Calculated properties

When a pair of substitutional Ti and S atoms on the Cu sublattice of Cu (Fm3̄m) (supercell size: 108 sites) is calculated with RPBE on rescaled r2SCAN geometries (remark: not checked against measurements; only an order of magnitude, with no vibrational entropy), the log10 of the equilibrium association constant K = [XY]/([X][Y]) in dilute solution at 100 °C (pair and free-solute concentrations per host atom) is 6.0 and the log10 of the equilibrium association constant K = [XY]/([X][Y]) in dilute solution at 400 °C (pair and free-solute concentrations per host atom) is 3.8.